With r2SCAN+rVV10, we obtain for one Ag atom on free-standing monolayer 1H-WSe2 with two neighbouring Se vacancies in the upper face (at the transition state for passing through) a deformation energy of the sheet of 4.73 eV.

Calculations on an O atom (in C2F3O2; bonded to C; accepting an H bond from O) of the adsorbed product of the step OH* + CF3COOH → O2CCF3* + H2O on α-cristobalite SiO2(101) with 4.9 Q³ silanols/nm² (surface coverage 0.61 nm⁻²) with HSE06 ΔSCF on r2SCAN+rVV10 geometries (remark: not checked against measurements; the product may have lower forms) yield a core-level O 1s binding-energy shift (relative to O bonded to C in gaseous CF3COOH) of -0.83 eV.

With DD-r2SCAN, we obtain for Tc incorporated on the Si sublattice in 4H-silicon carbide (minimum-energy configuration at every charge state) (remark: its two charges lie on unlike sites or axes; not checked against measurements) a transition level above valence band (0/-1) of 2.58 eV, a pressure coefficient of the transition level's height above the valence band (0/-1) of 5 meV/GPa and a pressure coefficient of the transition level's depth below the conduction band (0/-1) of -2 meV/GPa.

Calculations on N incorporated on the O sublattice in c-indium oxide (minimum-energy configuration at every charge state) with r2SCAN (remark: the supercell may bias an open shell's anisotropy; not checked against measurements) yield a slope of the formation energy with tensile biaxial strain in the (001) plane (charge 0, minimum over orientations) of -45 meV/%, a slope of the formation energy with tensile biaxial strain in the (001) plane (charge 0, maximum over orientations) of -3 meV/%, a slope of the formation energy with tensile strain under uniaxial stress along [110] (charge 0, minimum over orientations) of -28 meV/% and a slope of the formation energy with tensile strain under uniaxial stress along [110] (charge 0, maximum over orientations) of 2 meV/%.